First-principles data

* anion dissociation (CoHF2⁻ → CoHF⁻ + F, gas phase): ωB97M-V//ωB97X-D3(BJ) (remark: not checked against measurements) E_diss at 0 K 4.91 eV
* orthorhombic AlHf3N (Cmcm, #63), r2SCAN structure, axes a < c < b: DFT-PBEsol average Fermi velocity 4.64 ×10⁵ m/s
* acetic acid/Mo(110) adsorption system with a clean substrate surface, coverage 0.89 per nm², intact: RPA@PBEsol//r2SCAN+rVV10 (remark: not checked against measurements) adsorption energy, negative when adsorption is favourable -1.46 eV
* Cl_O in amorphous In-Ga-Zn-O (In:Ga:Zn = 2:3:1), at an O site originally bonded to Ga at 1.88 Å, Ga at 2.02 Å, Zn at 2.12 Å, In at 2.22 Å, Fermi level at the conduction band minimum, against ½Cl2 and ½O2: HISS (remark: a learned potential made the glass; not checked against measurements; one site in one model) defect formation energy, q = +1 3.01 eV, defect formation energy, q = -1 3.69 eV
* m-phase ZrO2 (P21/c) containing aluminum at 12.5% and tungsten at 6.25% of all cations, stress-free, one quasi-random Zr26Al4W2O64 cell: DFT (LDA) (remark: not checked against measurements) tr(ε_∞)/3 5.24
* hydrogen interstitial (H_i) in amorphous In-Ga oxide with In:Ga = 2:1, 180-atom sample no. 6: r2SCAN + transition-state theory (remark: a learned potential made the glass; the activation energy is too high, to judge by measurements) log10 D (cm²/s) at 100 °C, q = +1 -19.7, log10 D (cm²/s) at 200 °C, q = +1 -15.8, log10 D (cm²/s) at 300 °C, q = +1 -13.2, log10 D (cm²/s) at 400 °C, q = +1 -11.4
* a-SiO2 (4.1 OH/nm²), C atom (in a molecule with no bond to the surface; bonded to 2 H and 2 C; 0.9 Å below the adsorbate-free surface's top heavy atom) of intact adsorbed HexSH, coverage 0.69 per nm²: r2SCAN+rVV10 (remark: one small patch, and a learned potential made the glass; the surface is metastable, as it has a lower form) smallest bonded C–H distance 1.09 Å, maximum bond distance r_max(C–H) 1.10 Å, d(C–C) 1.52 Å
* amorphous SiOCN (hydrogen content 11 at.%, cell composition Si40O40N18C10H14), one triplet O2 molecule, at one cell's lowest site, centred 2.92 Å from the nearest atom of the undisturbed glass, closest contact O to H 2.56 Å, at rest: r2SCAN+rVV10 (remark: the glass is a bond-switching model; the search can miss sites where the gas takes an electron or reacts) Bader charge q_mol of the molecule -0.02 e, ratio of the molecule's spin magnetic moment to its gas-phase value 0.99, bond length r of the molecule 1.225 Å, maximum atomic displacement of the glass 0.02 Å, distortion energy of the glass matrix 0.00 eV
* initially bare a-Al2O3 with 14.4 HF adsorbed per nm², removal of one surface atom as AlF3(g), 1.11 nm² cell: r2SCAN+rVV10 (remark: not checked against measurements; a rebuilt layer, which a real surface needn't reach; an upper bound; one patch of a glass that a learned potential made; the slab may be too thin) removal energy at the easiest site found, with any ligands taken from the surface 3.15 eV
* gas-phase dissociative ionization e⁻ + Fe(acac)2 → Fe(acac)⁺ + acac + 2 e⁻, acac: acetylacetonato: ωB97M-V//ωB97X-D3(BJ) (remark: not checked against measurements) thermochemical reaction threshold ΔE(0 K) 10.98 eV
* R3m InGaZnO4 with 25% of the Ga atoms replaced by Ta (3.1×10²¹ cm⁻³), crystal with Ga and Zn in separate layers, periodic array of neutral dopants, at the undoped r2SCAN lattice, site symmetry 3m: DFT-r2SCAN (remark: not checked against measurements) mean NN distance d_NN of Ta 1.949 Å, min. NN distance of Ta 1.911 Å, length of the longest bond between tantalum and its nearest neighbours 2.027 Å, Ta displacement from the substitutional site 0.01 Å, total magnetic moment per dopant 0.60 μB, average nearest-neighbor distance of the replaced atom in the undoped crystal 1.932 Å
* gas-phase dissociation CuCp(PH3) → CuCp + PH3: PBE0-D3(BJ)//ωB97X-D3(BJ) (remark: not checked against measurements) D_0 1.83 eV
* reaction ScCp3(g) + 5/2 [AlCl3]2(g) + 8 H2(g) → Al3Sc(s) + 2 AlCp(g) + CpH(g) + 15 HCl(g): r2SCAN+rVV10//rev-vdW-DF2 (remark: this method missed its lab check, putting depositions too far uphill) electronic reaction energy ΔE_r 22.84 eV, reaction free energy ΔG(T = 200 °C, p_i = 1 bar for each gas) 17.87 eV, reaction free energy ΔG(T = 300 °C, p_i = 1 bar for each gas) 16.86 eV, reaction free energy ΔG(T = 400 °C, p_i = 1 bar for each gas) 15.88 eV
* monoclinic hafnium oxide, v_Hf–H_i complex, charge -1, atom: O with 1 H at 0.97 Å and 2 Hf at 2.07 to 2.14 Å, 1.0 Å from the defect: PBEsol ΔSCF on r2SCAN geometries (remark: such values missed their lab check) O 1s binding energy shift with respect to the corresponding site in the pristine bulk 1.15 eV, O 1s XPS chemical shift vs. the mean of all oxygen sites in the defect-free crystal 0.91 eV
* gallium antimonide (GaSb): HSE06 (partly with r2SCAN force constants) + Boltzmann transport (3- and 4-phonon and isotope scattering) (remark: only informally compared with measurements) lattice thermal conductivity κ_L at 300 K for a boundary mean free path of 20 nm 4.85 W/m-K, lattice thermal conductivity κ_L at 300 K for a boundary mean free path of 100 nm 11.8 W/m-K, lattice thermal conductivity κ_L at 300 K for a boundary mean free path of 1000 nm 25.7 W/m-K
* amorphous Al2O3 on amorphous InGaZn4O7, mean line of the regular O atoms inside the amorphous Al2O3 in a stack: PBEsol ΔSCF on HSE06 geometries (remark: one small model of the interface; includes this model's interface dipole) XPS binding energy of O 1s from the valence-band edge of amorphous InGaZn4O7, with single-line calibration to experiment 529.57 eV
* amorphous oxide with a metal composition of In:Ga:Zn = 10:1:1, O atom (bonded to 2 In and 1 Ga; 3.21 Å from the defect) at an O vacancy (charge 0; the missing O was bonded to 3 In; nearest metals In at 2.0 Å, In at 2.1 Å, In at 2.3 Å, In at 2.9 Å and Zn at 3.2 Å): HSE06 on r2SCAN geometries (remark: such values missed their lab check; a learned potential made the glass; it may ionize in a larger cell; the sign means little, as η is near 1) ¹⁷O quadrupolar coupling constant C_Q -4.52 MHz
* reactant adduct in the vapor-phase ligand-exchange step Ti(CH3)Cl3 + BH3 → TiH(CH3)Cl2 + BH2Cl, singlet: ωB97M-V//ωB97X-D3(BJ) (remark: not checked against measurements) enthalpy relative to the separated reactants at 298 K -126.2 kJ mol⁻¹
* V_Si defect in the near-interface region of SiO2-on-Si0.75Ge0.25(001) with Si0.75Ge0.25 pseudomorphically strained to Si, 3.3 Å into the Si0.75Ge0.25 from interface 2, at a site bonded to 1 Ge + 3 Si: DFT-HSE06 (remark: one site in one model; one charge is only metastable; the defect moves or rebonds away from this site; a nearby site is lower; a lower state of another sort isn't counted; not converged with the cell's size; this method missed its lab check; includes rebonding) configuration coordinate displacement ΔQ for the +2/0 transition 21.1 amu^½ Å
* InGaZnO4 (P2/m), Al on Ga's site next to a vacancy of O, with its cations ordered, on the O site with 1 Ga + 3 In neighbours at a mean 2.15 Å, net spin 1 μB at charge +1 and 0 μB at charge 0, in a metastable form at charge 0: HISS (remark: one charge is never the lowest (negative U); the pair isn't bound at some charges; such values missed their lab check) vertical excitation energy from the defect level to the CBM, initial charge state 0 1.69 eV, E_em for hole capture at q = 0 (vertical, if radiative) 2.36 eV
* cubic yttrium oxide (Ia-3, #206), N_O center, in its lowest form at each charge: DD-r2SCAN (remark: not checked against measurements) trap level E_t − E_v (0/-1) 3.30 eV, pressure coefficient of the (0/-1) transition level relative to the valence band maximum 7 meV/GPa, pressure dependence of the (0/-1) level depth below E_C, d(E_C − E_T)/dP 23 meV/GPa
* aluminum nitride (AlN), As_Al center, in its lowest form at each charge: DFT-HSE06 (remark: not checked against measurements) lowest principal value of the elastic dipole tensor for q = -2, E_F = E_VBM (positive = expansive) 11.6 eV, middle of the three eigenvalues of the elastic dipole P, charge state q = -2, Fermi level pinned at the VBM, P > 0 for expansion 19.9 eV, largest principal elastic dipole component, q = -2, Fermi level referenced to and set at the VBM (positive sign for lattice dilation) 26.3 eV
* CHC(O)CHCO(ads) → OCCHCO(ads) + CH(ads) on Co(0001): rev-vdW-DF2 (remark: this method missed its lab check) forward barrier E_a,fwd, referenced to the adsorbed reactant 0.33 eV
* Si(001)-(2×1):H surface (termination intact outside the sites involved), band of the Si-Cl stretch of Cl bonded to Si (mixed with the motion of the slab's own bonds; one mode per cell) at the reacting site before the step Cl* + H* → HCl(g) (with both atoms from the first of two neighbouring top atoms that aren't dimerised (SiH-Cl and GeH-H); each site atom also has an outer H), 2.4 nm² cell: rev-vdW-DF2 mean internuclear distance r of the bonds taking part in the stretch 2.091 Å